Calculated properties

- Sc2S3 (Fddd), Pt substituting for Sc (site 1 of 2), 1 in 16: r²SCAN+D3(BJ) net spin moment of the cell 1 μB, largest spin moment on one atom 0.425 μB
- B6P2AsSb3 (P3m1), neutral B vacancy (next to 3 As and 1 Sb), 48-atom cell: HISS (remark: doubtful) net spin moment of the cell 0.500 μB, largest spin moment on one atom 0.040 μB
- BeNaAs (P6<sub>3</sub>/mmc, no. 194), neutral As-site vacancy, 54 atoms/cell: PBEsol net spin moment of the cell 0.926 μB, largest spin moment on one atom 0.029 μB
- reidite (ZrSiO4) (I41/a), Ag substituting for Si, 1 in 4: LDA net spin moment of the cell 1 μB, largest spin moment on one atom 0.270 μB
- AlGa<sub>5</sub>InAs<sub>7</sub> (R3m, no. 160), neutral As-site vacancy (site 5 of 7), 42 atoms/cell: vdW-DF-cx (remark: doubtful) net spin moment of the cell 0.000 μB, largest spin moment on one atom 0.000 μB
- orthorhombic lanthanum yttrium oxide (Pnma, no. 62), Ca at the Y position, sublattice concentration 1/8: HSE06 net spin moment of the cell 1 μB
- InSiTe3 (P-31m), Re substituting for Si, 16.7% Re: LDA (remark: doubtful) net spin moment of the cell 0.006 μB, largest spin moment on one atom 0.003 μB
- AlInB<sub>4</sub>N<sub>6</sub> (P3m1, no. 156), Si at the In position, sublattice concentration 1/4: r2SCAN net spin moment of the cell 1 μB, largest spin moment on one atom 0.243 μB
- Hf<sub>3</sub>S<sub>2</sub>SeTe<sub>3</sub>, neutral S-site vacancy in a sheet, 36 atoms/cell: r2SCAN (remark: doubtful: the moment doesn't fit the electron count, so bands are partly filled on this k-mesh) net spin moment of the cell 0.502 μB, largest spin moment on one atom 0.032 μB
- TiRuAl2 (F-43m), neutral Ru-on-Al antisite (next to 4 Al and 4 Ru), 32-atom cell: PBEsol (remark: doubtful: the moment doesn't fit the electron count, so bands are partly filled on this k-mesh) net spin moment of the cell 3.259 μB, largest spin moment on one atom 0.898 μB
- TiBr<sub>2</sub> (titanium dibromide), vanadium at the Ti position in a sheet, 25% V doping: PBEsol+SOC (remark: doubtful: the cell's symmetry or starting geometry may have kept it from a lower structure) net spin moment of the cell 2.999 μB, largest spin moment on one atom 2.191 μB
- VZrAt<sub>6</sub> (P-31m, no. 162), neutral antisite Zr on the At sublattice, 24 atoms/cell: rev-vdW-DF2 net spin moment of the cell 7.996 μB, largest spin moment on one atom 2.487 μB
- Sr<sub>2</sub>GeO<sub>4</sub> (strontium orthogermanate) (P2<sub>1</sub>/m, no. 11), neutral Sr-site vacancy (site 1 of 2), 28 atoms/cell: r2SCAN net spin moment of the cell 2 μB, largest spin moment on one atom 0.508 μB
- Al<sub>8</sub>As<sub>3</sub>Sb<sub>5</sub> (Pm, no. 6), neutral Al-site vacancy (site 4 of 6), 64 atoms/cell: WC (remark: doubtful) net spin moment of the cell 0.303 μB, largest spin moment on one atom 0.069 μB
- WO<sub>3</sub> (tungsten(VI) oxide) (P4/nmm, no. 129), Lu at the W position, sublattice concentration 1/8: r2SCAN net spin moment of the cell 3 μB, largest spin moment on one atom 1.171 μB
- BiAt (C2/m, no. 12), Te at the Bi position (5-fold site), sublattice concentration 1/12: r²SCAN+rVV10 net spin moment of the cell 0.983 μB, largest spin moment on one atom 0.420 μB